Calculated properties

Q: What does HSE06 (partly with r2SCAN force constants) + T-matrix and Boltzmann transport give for Ni$_\text{i}$ in bixbyite In$_{2}$O$_{3}$ (Ia$\bar{3}$, #206) (1 × 10^20 defects per cm^3, each with charge +2 and 2 unpaired electrons, no phonon scattering by free carriers) (remark: the same calculation in r2SCAN missed its lab check on dopants that give free carriers; the defect's scattering is probably a little low; leaves out scattering by the defect's spin or reorientation)?
A: The average rate of phonon scattering by defects at 0.5 THz from bond-stiffness changes alone is 0.029 ns⁻¹, the average rate of phonon scattering by defects at 1 THz from bond-stiffness changes alone is 0.55 ns⁻¹, the average rate of phonon scattering by defects at 1.5 THz from bond-stiffness changes alone is 3.5 ns⁻¹, the average rate of phonon scattering by defects at 2 THz from bond-stiffness changes alone is 15 ns⁻¹, the average rate of phonon scattering by defects at 3 THz from bond-stiffness changes alone is 82 ns⁻¹ and the average rate of phonon scattering by defects at 4 THz from bond-stiffness changes alone is 100 ns⁻¹.

Task: estimate the HSE06 on r2SCAN+rVV10 geometries result for an unsupported (101) nanosheet comprising 8 cationic layers of orthorhombic Pca21-ZrO$_{2}$ (polar axis c, positive face has 1 O swapped out for N and negative face gains an equal number of H⁺ per 37 Å² cell) (remark: not checked against measurements; the bare film is only metastable).
Answer: total-energy change from the pristine slab per charge pair introduced at the surfaces, with NH$_{3}$ as reactant and H$_{2}$O as product (negative = exothermic) -0.015 eV

Q: What does HSE06 give for the Al$_\text{Ga}$-Mg$_\text{Ga}$ associate in β-Ga$_{2}$O$_{3}$ (charge +1, spin 1, on the Ga site with 6 O at a mean 2.00 Å and the Ga site with 6 O at a mean 2.00 Å, about C1 symmetry, nucleus: Mg with 6 O at 1.96 to 2.16 Å, part of the defect, 2.14 Å from the atom with the most spin) (remark: the isotropic part lacks core polarization)?
A: The ²⁵Mg Fermi contact term a$_{iso}$ is 1.94 MHz and the axial component b of the ²⁵Mg hyperfine tensor (A$_{∥}$ = A$_{iso}$ + 2b) is 0.13 MHz.

Task: estimate the HSE06-D3(BJ)//r2SCAN+rVV10 result for the etch reaction YF3(s) + CO(g) → YF3(CO)(g) of YF$_{3}$ (bulk) (Pnma) (remark: only r2SCAN+rVV10 has a lab check's verdict).
Answer: net reaction energy per atom removed 3.98 eV

Task: estimate the HSE06 on r2SCAN geometries result for an In atom (bonded to 6 O; to 7 O without the defect; 2.37 Å from the defect) at an O vacancy (charge +2; the missing O was bonded to 2 In and 2 Ga; nearest metals Ga at 2.3 Å, Ga at 2.3 Å, In at 2.4 Å, In at 2.4 Å and In at 3.6 Å) in amorphous indium-gallium oxide (2:1 In:Ga) (remark: such values missed their lab check, which had only other elements; a learned potential made the glass).
Answer: C_Q(¹¹⁵In) 218 MHz

Task: estimate the DD-r2SCAN + one-dimensional multiphonon theory with HSE06 coupling result for the C$_\text{Si}$-F$_\text{C}$ associate in 4H-SiC (occupying the hexagonal Si and quasi-cubic (k) C sites, and after gaining an electron the hexagonal C and hexagonal Si sites, net magnetization 1 μB in charge state -2 and 0 μB in charge state -3, metastable in charge state -3) (remark: one charge is never the lowest (negative U); depends on where the coupling is taken; such values missed their lab check badly, and real capture can be far faster).
Answer: σ$_{n}$ (direct multiphonon, 300 K, q = -2) 2.1e-20 cm²

Q: What does RPBE on r2SCAN geometries give for B on Ta's site in amorphous TaC (mean over sites) (remark: not checked against measurements; a learned potential made the glass; sites were chosen for an easy hop of the host's atom)?
A: The vacancy exchange barrier with a neighboring Ta vacancy is 0.96 eV.

Task: estimate the binary-encounter-Bethe (BEB) theory on G0W0 levels//ωB97X-D3(BJ) result for gaseous Ir(iPr-amd)(CO)2 (name: dicarbonyl(N,N'-diisopropylacetamidinato)iridium) (remark: not checked against measurements).
Answer: k$_{iz}$ (Maxwellian, T$_{e}$ = 2 eV) 1.6e-15 m³/s, k$_{iz}$ (Maxwellian, T$_{e}$ = 3 eV) 1e-14 m³/s, k$_{iz}$ (Maxwellian, T$_{e}$ = 5 eV) 5.8e-14 m³/s and k$_{iz}$ (Maxwellian, T$_{e}$ = 10 eV) 2.8e-13 m³/s

Q: What does r2SCAN give for interstitial V in TaN (P-62m) (remark: not checked against measurements; may not be converged with the cell's size)?
A: The V defect formation energy (reference: elemental bulk V) is 7.76 eV.

Q: What does PW6B95-D3(BJ)//ωB97X-D3(BJ) give for the gas-phase abstraction Rh(acac)3 + CH3 → Rh(CH3C(O)CHC(CH2)O)(acac)2 + CH4 (acac: acetylacetonate) (remark: the same calculation in ωB97M-V missed its lab check on transition metals' reaction enthalpies)?
A: The heat of reaction ΔH at 298 K is -50.2 kJ mol⁻¹.

Q: What does PBEsol give for W diffusing along the Σ7 (321) grain boundary with symmetric tilt about [$\bar{1}$11] in face-centred cubic Rh (remark: the same calculation in r2SCAN missed its lab check)?
A: The [$\bar{1}$11] diffusion activation energy, migration plus any defect formation is 2.21 eV, the [1$\bar{4}$5] diffusion activation energy, migration plus any defect formation is 2.21 eV, the change in diffusion activation energy from bulk to boundary (direction of lowest activation energy) is -2.23 eV and the difference between grain-boundary and bulk activation energies plus segregation energy (lowest-barrier direction) is -2.26 eV.

Task: estimate the ωB97M-V//r2SCAN+rVV10 result for the reaction Sc* + 3 F* + 3 HCOOH(g) → Sc vacancy + Sc(HCOO)3(g) + 3 HF(g) at a top Sc atom (originally bonded to 6 F) on hexacoordinate site on the (100) face of ScF$_{3}$ (in-plane supercell area: 1.62 nm2) (remark: r2SCAN+rVV10 missed its lab check on which materials etch; includes a rearrangement of the surface; the vacancy's form may be peculiar to r2SCAN+rVV10).
Answer: net reaction energy per atom removed 4.17 eV

Q: What does optB86b-vdW on r2SCAN geometries give for Ge migration by the interstitial mechanism in MoN (Pnma) (axes b < c < a) (remark: not checked against measurements; the perfect host can distort, which makes this less sure)?
A: The E$_{m}$ along [010] is 3.06 eV, the in-plane migration barrier, (100) plane is 3.11 eV, the upper bound on the 3D migration barrier is 3.66 eV, the solution energy at the highest saddle point, relative to bulk Ge is 9.98 eV, the energy of the true interstitial relative to the lowest-energy configuration, in which it occupies a host site is 2.15 eV and the migration barrier for purely interstitial diffusion, without occupying a host lattice site is 3.03 eV.

Task: estimate the r2SCAN result for Sb substituting for Si at the coincidence interface of tetragonal MoSi2(110) with N-terminated WC-type TaN(0001) (substituting for Si 0.8 Å from the interface plane, one solute atom per 0.71 nm², matched at 4:9 surface cells, rotated by 0.1°, TaN strained by 2.8% and 2.5%) (remark: not checked against measurements; an idealized interface, with no sites tried inside the TaN; the solute relaxes over 1 Å off that site).
Answer: E$_{seg}$ relative to a substitutional site in bulk MoSi$_{2}$ (negative if bound) -1.55 eV

Task: estimate the B3LYP-D4/C-PCM result for the first intermediate in the aqueous cleavage of the Si-O bond of Si(CH2CH2CF3)(OH)2-OSiH3 (a cluster model of a low-k film or a silane's monolayer) by water (helped by H3PO4) (3 further explicit waters, etchant at 1 mol/L, associative path; at this point: adduct).
Answer: Si–O(leaving group) distance 1.765 Å

Q: What does r2SCAN give for Ho-doped polar orthorhombic ZrO$_{2}$ (Pca2₁) with Ho on 12.5% of cation sites and charge-compensating vacancies on 3.12% of O sites (fully relaxed, single Zr$_{28}$Ho$_{4}$O$_{62}$ SQS) (remark: not checked against measurements; a more distorted form of the stress-free polar phase is lower)?
A: The a lattice parameter is 5.299 Å, the cell length b is 5.112 Å and the c-axis lattice parameter is 5.165 Å.

Q: What does r2SCAN+rVV10 give for the reaction PH2C(CH3)3(g) → PHC(CH3)3* + H* (dissociative adsorption) at the two atoms of one dimer (bare As and bare As) on clean InAs(001)-(2×4)β2 (dimer in the top layer, surface cell of 2.96 nm²) (remark: this method missed its lab check on barriers; the adsorbed state is at another site)?
A: The forward reaction barrier from the adsorbed state is 1.77 eV.

Q: What does r2SCAN+rVV10 on r2SCAN geometries give for a-SiO$_{2}$ with one OH per six Si and one extra Ag atom (charge state 0, averaged over the lowest-energy site in each cell) (remark: not checked against measurements; the glass is a bond-switching model; the glass settled further in some cells)?
A: The formation energy in the Ag-rich limit (bulk Ag reference) is 2.58 eV and the solution energy relative to a free Ag atom is -0.59 eV.

Task: estimate the HSE06-D3(BJ)//r2SCAN+rVV10 with a ωB97M-V cluster correction result for the etch step (*O)SiF3 + H2O(g) → *OH + SiF3(OH)(g) (H2O breaking the last Si-O back bond; once the site has reacted with 3 HF) on α-quartz SiO$_{2}$(0001) with a bare, siloxane-reconstructed surface (lateral cell size: 1.44 nm²) (remark: r2SCAN+rVV10 missed its lab check on barriers).
Answer: ΔE‡ relative to the adsorbed reactants 1.39 eV, transition state energy E$_{TS}$ referenced to the free reactants 0.82 eV and reverse activation energy relative to the adsorbed products 1.27 eV

Q: What does transition-state theory on r2SCAN+rVV10 give for the reaction Sr-O + H2 → Sr-H + H-O of one molecule with one Sr-O bond in amorphous-phase SrTiO$_{3}$ (at a representative 2.36 Å Sr–O bond, with the attacked Sr coordinated by 8 O, and the leaving O by 1 Ti and 3 Sr at 102°, 110° and 118° to that bond) (remark: not checked against measurements; a learned potential made the glass; other bonds change too; may be several orders of magnitude too high; the search is unsure in glasses with a metal; reducing the cations instead may be far more favourable; includes the molecule's move from another atom, where it may react more easily; the attacked bond doesn't fully break; no tunnelling or back reaction)?
A: The base-10 logarithm of the unimolecular rate constant in s⁻¹ for reaction of the pre-reactive complex at 25 °C is -15.9.

Task: estimate the HSE06 result for the Al$_\text{Hf}$-Si$_\text{Hf}$ associate in o-HfO$_{2}$ (Pca2$_{1}$, #29) (charge 0, spin 1/2, about C1 symmetry, nucleus: O with 1 Al at 1.95 Å and 2 Hf at 2.25 to 2.41 Å, with the most spin) (remark: a lower, rearranged state exists; the electron may be partly the host's own).
Answer: isotropic ¹⁷O hyperfine constant A$_{iso}$ -50.9 MHz, anisotropic ¹⁷O hyperfine coupling constant b (A∥ = a + 2b) -118 MHz, ¹⁷O nuclear quadrupole coupling e²Qq/h -12.0 MHz, electric field gradient asymmetry parameter 0.17, Voronoi spin population of the atom 0.766 electrons and local s-channel spin population (PAW-sphere projection) 0.012 electrons

Task: estimate the RPBE result for the Mo(110)/BCC Ta(110) coincidence interface doped with Hf (one impurity atom per 0.63 nm², near-coincidence match of 9:8 surface cells, in-plane rotation 19.5°, misfit accommodated by straining the tantalum 1.1% and 1.1%) (remark: the same calculation in r2SCAN missed its lab check; an idealized interface, with no sites tried inside the Ta; an atom of the conductor has entered the other material).
Answer: change in Griffith work of interfacial separation per solute atom (Rice-Wang, negative if embrittling), solute on the molybdenum fracture surface -0.84 eV

Task: estimate the HISS result for a normal Ge-O bond in the near-interface region of the HfO$_{2}$/Ge(001) stack (0.0 Å into the Ge from interface 1, the upper (001) face of Ge against HfO2, total charge 0, reaction: Ge-O + H2 → Ge-H + H-O) (remark: one path at one site in one model; the bonds that change differ from those named; an end point may not be fully relaxed; not checked against measurements).
Answer: transition-state energy, E$_{TS}$, with the bare neutral site and H$_{2}$ in the gas phase as the energy zero 2.01 eV

Task: estimate the r2SCAN on HSE06 geometries result for the C$_\text{O}$-Hf$_\text{Al}$ associate in α-Al$_{2}$O$_{3}$ (R$\bar{3}$c, #167) (charge 0, spin 1/2, about C1 symmetry, nucleus: Al with 5 O at 1.83 to 2.09 Å and 1 C at 1.94 Å, 1.94 Å from the atom with the most spin) (remark: the isotropic part lacks core polarization).
Answer: a$_{iso}$(²⁷Al) -29.6 MHz and ²⁷Al anisotropic hyperfine constant b (A∥ = a + 2b) 2.42 MHz

Task: estimate the r2SCAN result for interstitial H paired with Cu substituting for Ru in Ru (P6$_{3}$/mmc, #194) (3.28 Å pair in a 96-site cell, 3 host atoms common to both first shells, H–Ru coordination number 6).
Answer: V$_{rel}$(pair) − ΣV_rel(isolated defects) -0.1 Å³, maximum host-atom displacement 0.06 Å, net Bader charge of copper 0.06 e, shortest Cu-Ru interatomic distance 2.65 Å, displacement of Cu from the ideal lattice site 0.01 Å and net Bader charge of hydrogen -0.21 e

Q: What does RPBE on r2SCAN geometries give for vanadium diffusion via vacancies in TiAl$_{3}$ (I4/mmm, #139) (V on an Al site next to an Al vacancy, the lowest-energy complex having V shifted to Ti's site, μ limits set by elemental references or spontaneous vacancies, other phases excluded) (remark: the same calculation in r2SCAN missed its lab check; a lower, disordered structure isn't counted; an upper bound; diffusion in real samples may be far faster)?
A: The activation energy of diffusion with equilibrium vacancies, Ti-rich is 2.73 eV and the activation energy of diffusion with equilibrium vacancies, Al-rich is 3.24 eV.

Q: What does PBEsol on HSE06 geometries give for Ni$_\text{Y}$ in cubic Y$_{2}$O$_{3}$ (Ia$\bar{3}$, #206) (charge 0, spin 1/2, on the Y site with 6 O at a mean 2.28 Å, about Ci symmetry)?
A: The summed spin population Σρ(Ni) is 0.78 electrons, the summed spin population Σρ(O) is 0.20 electrons and the summed spin population Σρ(Y) is 0.01 electrons.

Q: What does HSE06 on r2SCAN geometries give for an O atom (bonded to 2 Ga and 1 Zn; 2.89 Å from the defect) at an O vacancy holding two H (charge 0; as two H on metals; the missing O was bonded to 2 Ga and 1 Zn; nearest metals Ga at 1.7 Å, Zn at 1.8 Å, Ga at 2.1 Å, Ga at 3.0 Å and Ga at 3.3 Å) in amorphous gallium-zinc oxide (2:1 Ga:Zn) (remark: such values missed their lab check; a learned potential made the glass)?
A: The electric quadrupole coupling constant C_Q of the O-17 nucleus is 5.02 MHz.

Task: estimate the DD-PBE0 on HSE06 geometries result for the Mn$_\text{Ga}$-H$_\text{i}$ associate in GaN (charge +1, spin 2, about Cs symmetry, nucleus: Ga with 4 N at 1.94 to 2.02 Å, 4.45 Å from the atom with the most spin) (remark: the isotropic part lacks core polarization).
Answer: A$_{iso}$(⁶⁹Ga) 19.6 MHz and ⁶⁹Ga anisotropic hyperfine parameter b (A∥ = a + 2b) 2.00 MHz

Q: What does TASK give for an O vacancy with added 2 F near the interface of amorphous HfO2 on amorphous InGaZnO4 (2.0 Å into the amorphous InGaZnO4 from interface 2) (remark: one site in one model; shallow levels aren't counted; the defect moves or rebonds away from this site)?
A: The stable charge state q at E$_{F}$ = E$_{V}$ (amorphous InGaZnO$_{4}$) is 2 e and the equilibrium charge state at E$_{F}$ = E$_{C}$ in a-InGaZnO$_{4}$ is 0.00 e.

Task: estimate the ωB97M-V/SMD//B3LYP-D4 result for the GeF$_{3}$-NHGe(OH)$_{3}$ + OH⁻ reaction in water (Ge–N cleavage, cluster model of an oxidized Ge nitride surface) (3 extra explicit H2O, [etchant] = 1 M, associative pathway) (remark: this method missed its lab check).
Answer: ΔG$_{RC}$ relative to isolated reactants (T = 25 °C) -7.2 kJ mol⁻¹, ΔG of the first intermediate (adduct) vs. separated reactants at 25 °C -38.6 kJ mol⁻¹, ΔG(separated reactants → adduct Int2) at 25 °C -109.1 kJ mol⁻¹, Gibbs energy ΔG at 25 °C of the third intermediate (an adduct) referenced to infinitely separated reactants -84.7 kJ mol⁻¹, G$_{rel}$ of the 4th TS (2 hydrogen transfers, 25 °C, zero at separated reactants) -64.6 kJ mol⁻¹ and Gibbs free energy of the fourth intermediate (adduct) relative to the separated reactants at 25 °C -128.2 kJ mol⁻¹

Task: estimate the HSE06 result for P$_\text{Se}$ in rhombohedral Bi$_{2}$Se$_{3}$ (Wyckoff position 6c, coordinated by 3 Bi at an average distance of 2.85 Å).
Answer: nearest-neighbor P-Se distance (charge state +5) 2.24 Å and off-center distance of the P dopant, charge state +5 2.27 Å